| Compound | Space group | Case | Theory | Remark | Mean atomic volume [Å^3/atom] |
|---|---|---|---|---|---|
| Zr₄Co₇Ge₆ | Im-3m | - | PBEsol | - | 13.8 |
| Nb₄Ta₃Mo₂ | P-3m1 | at 2 GPa | r²SCAN+SOC | - | 17.2 |
| Ru₂NiAl₃ | P4/mmm | - | PBEsol | - | 12.7 |
| MnCu3Al2 | P4/mmm | - | PBEsol | not the ground state | 12.8 |
| Rb5LiSbAs | R3m | - | PBEsol | - | 38.3 |
| CdSnGePAs | P1 | - | optB86b-vdW | - | 24.4 |
| Pt₇Pd | Fm-3m | +2.25% biaxial strain in the (001) plane | TM | - | 15.2 |
| Ge₅H₁₀N₂Te₂ | C2/c | at 6 GPa | rVV10 | - | 12.8 |
| Sc₈B₂N₂Se₃S | C2/m | - | PET-OMAD-S (machine-learned potential) | - | 15.8 |
| LaAlBi₂ | P6/mmm | - | r2SCAN | - | 30.0 |
| PbGe₃Te₄ | R3m | at 1 GPa | PET-OMat-S (machine-learned potential) | - | 30.2 |
| Cs₂SiS₃ | C2/m | - | r2SCAN | - | 33.7 |